First-principles data

## triclinic Gd2LuYSi2O10 [P-1]
r2SCAN+U ΔSCF results
Ce³⁺ Stokes shift: 0.68 eV

## BaGd4Si3O13 [P63], site: Gd1
r2SCAN+U ΔSCF results
Ce³⁺ Stokes shift: 0.35 eV

## monoclinic NaGdI4 [P2/m]
PBEsol ΔSCF results
Ce³⁺ Stokes shift: 0.27 eV

## Rb2GdScO4 [P2/c]
PBEsol ΔSCF results
Ce³⁺ Stokes shift: 0.31 eV

## monoclinic Cs3Y2I9 [C2/c]
PBEsol ΔSCF results
Ce³⁺ Stokes shift: 0.58 eV